Q: What does DFT (r2SCAN) give for an N vacancy with added F near the interface of Si3N4 on the polar faces of GaN (5.1 Å into the amorphous Si3N4 from interface 1, the Ga face, (0001), of GaN against Si3N4) (remark: one site in one model; includes a wider rearrangement of the stack; not checked against measurements)?
A: The binding energy (positive if bound) relative to a free F atom (charge +1 before and after) is 2.17 eV, the binding energy (positive if bound) relative to a free F atom (charge 0 before and after) is 2.19 eV, the binding energy (positive if bound) relative to a free F atom (Fermi level at mid-gap of GaN) is 4.14 eV and the binding energy (positive if bound) relative to a free F atom (Fermi level at the CBM of GaN) is 2.48 eV.

Q: What does rev-vdW-DF2//r²SCAN+rVV10 give for the reaction F(g) → F(surface) on W(100) slab, initially bare, with F surface coverage of 30.0 atoms per square nanometre (0.80 nm² cell) (remark: r2SCAN+rVV10 missed its lab check; a rebuilt layer, which a real surface needn't reach; r2SCAN+rVV10's magnetism here may be an artefact)?
A: The mean reaction energy (from zero up to this coverage) is -4.77 eV.

Q: What does r²SCAN+rVV10 give for the tetragonal (P42/nmc) phase of ZrO2 with cation-site La on 3.12% of cation sites and anion-site H on 1.56% of anion sites (stress-free, one quasi-random Zr31LaO63H cell)?
A: The effective coordination number of La is 7.7, the mean bond length of La is 2.371 Å, the effective coordination number of Zr is 6.6, the mean bond length of Zr is 2.153 Å, the effective coordination number of O is 3.3 and the mean bond length of O is 2.157 Å.

Q: What does LAK on r²SCAN geometries give for an O atom (bonded to 1 In, 1 Ga and 1 Zn; 3.17 Å from the defect) at an O vacancy (charge +2; the missing O was bonded to 1 In, 1 Ga and 1 Zn; nearest metals In at 2.3 Å, Zn at 2.7 Å, Zn at 2.7 Å, Ga at 3.2 Å and Ga at 3.4 Å) in non-crystalline In–Ga–Zn oxide with [In]:[Ga]:[Zn] = 4:2:3 (remark: such values missed their lab check; a learned potential made the glass; includes a lasting rearrangement of the glass)?
A: The quadrupole coupling C_Q of ¹⁷O is 4.08 MHz.

Q: What does RPBE//r²SCAN+rVV10 give for the reaction O-H* + ScCp3 → O-Sc(C5H5)2* + CpH (first ligand exchange) on hydroxylated α-cristobalite SiO2(101) (single silanols, 4.9 OH/nm²) (1.63 nm² cell) (remark: not checked against measurements)?
A: The reaction energy (from the separated reactants to the separated products) is -0.37 eV, the reaction energy (from the separated reactants to the separated products, at the best site found) is -0.45 eV, the reaction energy (from the separated reactants to the adsorbed products, before desorption) is -0.20 eV and the desorption energy of the gaseous product is -0.17 eV.

Task: estimate the DFT (PBEsol) result for Pb-alloyed SrTiO3 perovskite with 6 Pb on the Sr sublattice per 8 formula units (one quasi-random cell, stress-free, space group P4mm, pseudocubic axes a ≤ b ≤ c, single domain at 0 K and fixed strain) (remark: the same calculation in r2SCAN+rVV10 missed its lab check; the cell is polar, so this may be a frozen ferroelectric's response; omits the quantum motion that keeps real SrTiO3 non-polar).
Answer: mean static permittivity 111, static permittivity along a 152, static permittivity along b 152 and static permittivity along c 30.5

Q: What does DFT (r2SCAN) give for Ga replacing Zr next to N replacing O (Ga_Zr–N_O) in baddeleyite (ZrO2) (in its lowest form at each charge) (remark: not checked against measurements)?
A: The relaxation volume (charge +4, Fermi level at the valence band top) is 5.6 Å³, the relaxation volume (charge +4, Fermi level at the conduction band bottom) is 6.1 Å³, the slope of the formation energy with tensile biaxial strain in the (001) plane (charge +4, Fermi level at the valence band top) is -67 meV/% and the slope of the formation energy with tensile strain under uniaxial stress along [100] (charge +4, Fermi level at the valence band top) is 65 meV/%.

Task: estimate the ωB97M-V//ωB97X-D3(BJ) result for gaseous MnCp(CO)2(N2)⁺ (doublet, cation of: dicarbonyl(cyclopentadienyl)(dinitrogen)manganese).
Answer: electronic energy of the quartet relative to the doublet 0.39 eV and electronic energy of the sextet relative to the doublet 0.45 eV

Q: What does DFT (r2SCAN) give for Si (Fd-3m) with V on 3.12% of the Si sites (1.5×10²¹ cm⁻³) (periodic array of neutral dopants, at the undoped r2SCAN lattice, no spin-orbit coupling) (remark: not checked against measurements; its carriers are neither clearly free nor bound; the valence band edge is ill-defined)?
A: The mean energy of the minority-spin V d level in the conduction band (above the valence band edge) is 2.35 eV, the bottom of the minority-spin V d level in the conduction band (above the valence band edge) is 1.36 eV, the top of the minority-spin V d level in the conduction band (above the valence band edge) is 3.65 eV, the filling of the minority-spin V d level in the conduction band is 0.0 % and the share on V of the minority-spin V d level in the conduction band is 43 %.

Task: estimate the PBEsol on r²SCAN geometries result for the recoil ejection of Cl from the surface of surface formed when 4.7 Cl atoms per nm² are added to clean Ge(100) with p(2×2) dimer buckling (kick along the outward normal to the Cl atom, which has 1 Cl-Ge bond to the surface and is outermost, 1.28 nm² cell at 0 K) (remark: the same calculation in r2SCAN missed its lab check on differences between elements' cohesive energies).
Answer: frozen-atom removal energy (to take neutral Cl far away with every atom frozen) 3.79 eV

Q: What does HSE06 on r²SCAN geometries give for an O atom (bonded to 2 Ga and 2 Zn; 3.43 Å from the defect) at interstitial H (charge -1; as a hydroxyl; nearest metals Zn at 2.4 Å, Ga at 2.4 Å, In at 2.7 Å, Zn at 2.8 Å and Zn at 2.8 Å) in non-crystalline In–Ga–Zn oxide with [In]:[Ga]:[Zn] = 1:3:2 (remark: such values missed their lab check; a learned potential made the glass; metals trap two of the electrons, and in HSE06 such forms are almost never as stable as charge +1; the sign means little, as η is near 1)?
A: The quadrupole coupling C_Q of ¹⁷O is 1.88 MHz.

Q: What does hybrid DFT (HSE06) give for Fe on Ga's site next to S on O's site in β-Ga2O3 [C2/m] (charge 0, spin 5/2, on the O site with 3 Ga at a mean 1.91 Å and the Ga site with 6 O at a mean 2.00 Å, about C1 symmetry, nucleus: S with 2 Ga at 2.18 to 2.28 Å and 1 Fe at 2.31 Å, part of the defect, 2.31 Å from the atom with the most spin) (remark: the isotropic part lacks core polarization)?
A: The principal ³³S hyperfine value (smallest in size) is 3.84 MHz, the principal ³³S hyperfine value (middle in size) is 4.53 MHz and the principal ³³S hyperfine value (largest in size) is 11.8 MHz.

Task: estimate the DFT (PBEsol) result for hexagonal Ru [P6_3/mmc] (in shear on (10-11) along [-12-10], other stresses relaxed) (remark: not checked against measurements; in r2SCAN an instability sets in before the peak).
Answer: engineering shear strain at the peak stress 18.8 %

Q: What does DFT (r2SCAN) give for AlN with dual cation substitution by Li (8.33%) and Ta (8.33%) in the layered-hexagonal (h-BN-type) phase, layers held planar (stress-free, one quasi-random Al40Li4Ta4N48 cell) (remark: not checked against measurements)?
A: The energy relative to the wurtzite phase is 81.9 meV per formula unit.

Task: estimate the DD-PBE0 on HSE06 geometries result for Be on Al's site next to Ge on Al's site in wurtzite AlN [P63mc] (charge -1, spin 1/2, about Cs symmetry, nucleus: Al with 4 N at 1.89 to 1.91 Å, 2.94 Å from the atom with the most spin, mean of 2 alike, the higher in isotropic coupling's size of 2 such) (remark: this charge is never the stable one).
Answer: quadrupole coupling eQVzz/h of ²⁷Al -2.04 MHz and net spin on the atom (in its Voronoi cell) 0.034 electrons

Task: estimate the HSE06 ΔSCF on r²SCAN+rVV10 geometries result for a Cl atom (bonded to B; one of 3 alike) of intact adsorbed BCl3 on amorphous Si2N2O terminated with 1.7 NH2, 3.4 OH and 3.4 NH per nm² (coverage 0.85 per nm²) (remark: its lab check passed, but had no case like this; one small patch, and a learned potential made the glass; the surface is metastable, as it has a lower form; a bond of the surface opens).
Answer: core-level Cl 2p3/2 binding energy (from the vacuum level of the adsorbate-free surface, calibrated to one measured line) 203.30 eV

Task: estimate the DFT (r2SCAN) result for a Ga vacancy near the interface of HfO2 on GaN(0001) (0.9 Å into the GaN from interface 1, the Ga face, (0001), of GaN against HfO2, at a site bonded to 3 N + 1 O) (remark: one site in one model; the defect moves or rebonds away from this site; includes a wider rearrangement of the stack; not converged with the cell's size; the same calculation in HSE06 missed its lab check).
Answer: transition level above valence band of GaN (+4/+3) 0.20 eV, transition level above valence band of GaN (+3/+2) 1.33 eV, transition level above valence band of GaN (+2/+1) 1.34 eV and transition level above valence band of GaN (+1/-2) 1.22 eV

Task: estimate the hybrid DFT (HSE06) result for Ga replacing Al next to the O vacancy (Ga_Al–V_O) in alpha-Al2O3 [R-3c] (charge +1, spin 1/2, about C1 symmetry, nucleus: O with 3 Al at 1.86 to 1.97 Å and 1 Ga at 1.90 Å, 1.9 Å from the atom with the most spin) (remark: this charge is never the stable one; the sign means little, as η is near 1).
Answer: quadrupole coupling eQVzz/h of ¹⁷O 2.71 MHz and field-gradient asymmetry η 0.95

Task: estimate the HSE06 (relaxed in HSE06) result for O at an interstitial site in amorphous In-Ga-Zn oxide (In:Ga:Zn = 3:2:1 at. ratio) (at a site where it rests at charge 0 as a peroxide ion, with O bonded to In at 2.28 Å, In at 2.43 Å, In at 2.49 Å, and O bonded to In at 2.14 Å, In at 2.20 Å, In at 2.43 Å) (remark: a learned potential made the glass; not checked against measurements, and a related check on crystals missed; one site in one model).
Answer: transition level above valence band (0/-2) 1.09 eV

Task: estimate the harmonic transition-state theory on RPBE//rev-vdW-DF2 result for the surface reaction SiH3N(CH3)2(ad) → SiH2N(CH3)2(ad) + H(ad) on the Si termination of C54-TiSi2(111) in the presence of 5.9 preadsorbed I atoms per nm² (1.36 nm² cell) (remark: the layer has a lower arrangement that the search missed; the saddle has no imaginary mode on a rigid slab; the surface itself rearranges; any barrier to entering the layer is left out; may be too fast, as any rise to the separated fragments isn't counted).
Answer: log10 of the reaction probability per collision from the gas (300 °C, if the layer doesn't block it) -27.2

Q: What does HSE06 on r²SCAN geometries give for GaAs (F-43m) with Sn on 6.25% of the As sites (1.4×10²¹ cm⁻³) (periodic array of neutral dopants, at the undoped r2SCAN lattice, no spin-orbit coupling) (remark: not checked against measurements)?
A: The shift on doping of the lowest level into which the valence band edge splits is -0.732 eV, the spectral weight of the lowest level into which the valence band edge splits is 17 %, the shift on doping of the second-lowest level into which the valence band edge splits is 0.365 eV and the spectral weight of the second-lowest level into which the valence band edge splits is 81 %.

Task: estimate the ωB97M-V/SMD//B3LYP-D4 with no outer waters result for the reaction [Ga(H2O)6]³⁺ + C10H8N2 ⇌ [Ga(C10H8N2)(H2O)4]³⁺ + 2 H2O in aqueous solution (ligand, in any protonation state: 2,2′-bipyridine) (remark: this method missed its lab check; the method's mean absolute error on like measurements is 9.3 log units).
Answer: log10 of the binding constant at 25 °C 13.7 and standard Gibbs energy of reaction at 25 °C -78.1 kJ/mol

Q: What does DFT (PBEsol) give for a single Co adatom on Ti(0001) under 3% of biaxial tension (remark: the same calculation in r2SCAN+rVV10 missed its lab check on metal adatoms; the adatom is metastable, as it's lower once it enters or rearranges the surface; functionals disagree on its spin)?
A: The adsorption energy from the free atom (negative if bound) is -5.741 eV.

Q: What does r²SCAN on HSE06 geometries give for Au on Si's site next to interstitial Cr in diamond cubic Si [Fd-3m] (charge +1, spin 1, about C3v symmetry, nucleus: Si with 4 Si at 2.34 to 2.35 Å, 4.82 Å from the atom with the most spin, mean of 3 alike) (remark: may be spin-contaminated; the isotropic part lacks core polarization)?
A: The isotropic ²⁹Si hyperfine coupling a is -8.85 MHz and the axial ²⁹Si hyperfine coupling b (A∥ = a + 2b) is 0.88 MHz.

Q: What does RPBE//rev-vdW-DF2 give for *MoF6 → *MoF5 + *F on Mo(321) predosed with boron to 16.2 atoms nm⁻² (1.11 nm² cell) (remark: the surface itself rearranges; the search may have missed a lower arrangement of the layer; DFT didn't follow the whole path)?
A: The activation barrier from the adsorbed reactant is 1.25 eV and the energy of the transition state relative to the gas-phase reactant is 0.17 eV.

Q: What does harmonic transition-state theory on r²SCAN+rVV10//rev-vdW-DF2 give for CH3CH(CH3)NH2_ads → CH3CH(CH2)NH2_ads + H_ads on aluminum-terminated NiAl(100) (remark: the same calculation in rev-vdW-DF2 missed its lab check on barriers)?
A: The log10 of the forward rate constant in s⁻¹ (200 °C) is 3.1, the log10 of the forward rate constant in s⁻¹ (300 °C) is 4.7, the log10 of the forward rate constant in s⁻¹ (400 °C) is 5.8, the log10 of the backward rate constant in s⁻¹ (300 °C, per site at unit coverages) is -3.2 and the log10 of the reaction probability per collision from the gas (300 °C) is 0.0.

Task: estimate the r²SCAN+rVV10 result for single K atom on free-standing monolayer 1H-MoSe2 with a V_MoSe6 vacancy complex (one Mo and its six Se neighbours missing) (at the transition state for passing through).
Answer: distance from the sheet's mid-plane 0.01 Å, Bader charge of K 0.72 e, Hirshfeld moment of K 0.00 μB, net spin moment 1 μB, shortest K-Mo distance 3.29 Å and deformation energy of the sheet 0.31 eV

Q: What does HSE06 on r²SCAN geometries give for an O atom (bonded to 1 In and 2 Ga at 1.84 to 2.23 Å) in non-crystalline In–Ga–Zn oxide with [In]:[Ga]:[Zn] = 1:4:1 (defect-free, quenched sample 4) (remark: such values missed their lab check; a learned potential made the glass)?
A: The quadrupole coupling C_Q of ¹⁷O is 5.33 MHz.

Task: estimate the rev-vdW-DF2 result for an ordered monolayer of the silanetriol C6H3F5O3Si (O-H* + R-Si(OH)3 → O-Si(OH)2R* + H2O, R = pentafluorophenyl) on β-Si3N4(0001) with 6.0 OH and 6.0 NH per nm² (2 molecules per nm², 1 per cell) (remark: this kind of calculation missed its lab check; such tilts were far too large; the silanes aren't cross-linked).
Answer: tilt of the tails from the surface normal 58 degrees

Task: estimate the optB88-vdW//rev-vdW-DF2 result for the reaction Ir(cod)(Cp)* → Ir(cyclo[CCH2CH2CHCHCH2CH2CH])(Cp)* + H* on Ir(211) precovered with 5.5 H per nm² (1.82 nm² cell, cod: 1,5-cyclooctadiene) (remark: the same calculation in rev-vdW-DF2 missed its lab check on clean surfaces' barriers; the barrier may be far too high, as the path may not begin at the reactant's lowest pose).
Answer: energy of the transition state relative to the gas-phase reactant -1.73 eV and energy of the transition state less that on the clean surface, both relative to the gas 1.10 eV

Task: estimate the TASK result for zinc on the aluminum site near the interface of a-Al2O3 on a-InGaZnO4 (2.0 Å into the amorphous Al2O3 from interface 2, at a site bonded to 4 O) (remark: one site in one model; one charge is only metastable; the glass itself may hold the carrier; involves a charge at which the stack's own anions bond to each other; not converged with the cell's size; the same calculation in HSE06 missed its lab check).
Answer: transition level above valence band of amorphous InGaZnO4 (+1/0) -0.31 eV and transition level above valence band of amorphous InGaZnO4 (+1/-1) -0.03 eV

Q: What does HISS give for O vacancy with added N near the amorphous HfO2/amorphous SiO2 interface (1.2 Å into the amorphous HfO2 from interface 1) (remark: one site in one model; a metastable level in HSE06; the passivant doesn't stay bonded at the defect; a nearby site is lower; a lower state of another sort isn't counted; includes a wider rearrangement of the stack; an unsure charge correction; the same calculation in HSE06 missed its lab check)?
A: The transition level above valence band of amorphous HfO2 (+5/+4) is 2.30 eV.